Compound  Symmetry  System  Functional  Work function [eV]
PtNiZn₃  C2/c  (001) slab, film thickness 8.6 Å  r²SCAN+rVV10  4.9
HfTi₂V₂N₅  I4/mmm  (110) slab, film thickness 8.5 Å  r2SCAN meta-GGA  2.8
Sr₅Mg₄Zn  P4/mmm  (101) slab, film thickness 4.0 Å  GGA-PBEsol  2.9
Co₄PtNi₄  I4/mmm  (110) slab, film thickness 15.9 Å  GGA-PBEsol  5.0
Mo₆Ag  Fmmm  (100) slab, film thickness 7.8 Å  HSE06 hybrid DFT  3.8
Hf4ZrC2N3  C2/m  (100) surface, 9.3 Å film  r²SCAN+rVV10+SOC  3.9
Hf₂CuZn₆  P3̄m1  (0001) slab, film thickness 11.1 Å  r²SCAN+D3(BJ)-ATM+SOC  4.6
AuSnAs  C2  (100) surface, 16.7 Å film  r2SCAN meta-GGA  5.0